{"formula": "BiO10V5", "sg": "No. 1", "xc": "Meep, on r²SCAN+U with the gap of HSE06", "wire-grid polarization extinction ratio (PER) at 193 nm [dB]": 38.7, "WGP transmittance T at λ = 193 nm [%]": 27}
{"formula": "Cd2MgTe3", "sg": "No. 9", "xc": "HSE06", "calculated direct band gap [eV]": 2.15, "calculated E_gap with SO coupling [eV]": 1.86}
{"formula": "Ag2GeTe4Zn", "sg": "No. 82", "case": "wavelength: 1150, thickness: 1500, diameter: 30, bias: 3, gap: HSE06, bands: hse06, hole mobility: 120", "xc": "AMSET (on HSE06's bands)", "remark": "with an input set by hand", "electron mobility (μe) in the PD [cm² V⁻¹ s⁻¹]": 1848.3}
{"formula": "MnGaGe", "sg": "P4/nmm", "case": "(112) surface", "xc": "r²SCAN", "E_surf [J/m²]": 1.06}